Calculated properties

[ωB97M-V/SMD//B3LYP-D4] the aqueous cleavage of the Si-N bond of Si(OPO(OH)2)(OH)2-NHSiH3 (a cluster model of nitride in phosphoric acid) by HF with H3O⁺, 3 further explicit waters, etchant at 1 mol/L, its parts already together, associative path (remark: this method missed its lab check; the change with temperature is unreliable; ωB97M-V's Si-N barriers are far below those from measured etch rates): effective activation Gibbs energy at 80 °C (maximum rise above the lowest preceding minimum, reactants included) = 15.7 kJ/mol, log10(k_Eyring/s⁻¹) per bond at 80 °C with 1 mol/L pre-associated etchant = 10.5
[ωB97M-V/SMD//B3LYP-D4] aqueous-phase hydrolysis by H2O of the Si–O bond of the SiO_xN_y model cluster Si(OSiH3)2(NH2)-OSiH3, model with 3 extra explicit waters, reacting associatively in pure water (remark: this method missed its lab check; the change with temperature is unreliable): effective activation Gibbs energy at 80 °C (maximum rise above the lowest preceding minimum, reactants included) = 95.4 kJ/mol, decadic logarithm of the Eyring–Polanyi rate per bond in s⁻¹ at 80 °C in neat water = -1.2, effective activation Gibbs energy at 160 °C (maximum rise above the lowest preceding minimum, reactants included) = 112.9 kJ/mol, decadic logarithm of the Eyring–Polanyi rate per bond in s⁻¹ at 160 °C in neat water = -0.7